Computed values

magnesium cadmium sulfide (MgCd2S3) [Immm] by LDA → cell volume per atom 18.5 Å^3/atom
AlAsS4 [I-4] by TM → ΔE_f -0.49 eV/atom
Au3TlTiS4 [P-43m] by vdW-DF3-opt2 → highest Gamma-point phonon wavenumber of the calculated cell 383.6 cm⁻¹
B2AsSb [R3m], +3% uniaxial strain along [1-100] by PBEsol (remark: without LO-TO splitting) → highest phonon wavenumber at q = 0 (without LO–TO splitting) 666 cm⁻¹
Ga3AlPAs3 [P3m1], +2% biaxial strain in the (0001) plane, other dimensions held by GFN1-xTB (tight binding) → E_strain 7.802 meV atom⁻¹, mean in-plane stress σ_∥ (positive = tensile) 2.647 GPa
Ta3Nb5Pt2 intermetallic [Amm2], under +3.6% shear between [010] and [100] by PBEsol → computed band-gap energy 0.00 eV
Zr4PdAg intermetallic [I422] by r2SCAN → ΔE_f -0.22 eV/atom
RbBiSe2 [R-3m], on the lattice of RbBiS2 by vdW-DF2 → computed E_g^dir 1.420 eV
tungsten indium oxide (WInO4) [Cmmm], under biaxial strain of +1% in the (001) plane by r2SCAN → min. optical phonon freq. at Γ (imag. as negative) 99.42 cm⁻¹
VMoSi2 [Pmm2] by r2SCAN+rVV10 → near-Fermi-level density of states (DOS, window half-width ≈ 0.2 eV) 0.564 states/eV per atom, mean Fermi speed 4.001 10⁵ m/s, direction-averaged Drude plasma frequency 4.561 eV, direction-averaged ρλ 11.16 10⁻¹⁶ Ω m²
V2Pd intermetallic [Fd-3m] by LDA → near-Fermi-level density of states (DOS, window half-width ≈ 0.2 eV) 1.118 states/eV per atom
L10 PtMn, under biaxial strain of +1.5% in the (110) plane by LDA (VWN) → magnetic moment 0.00 μB/atom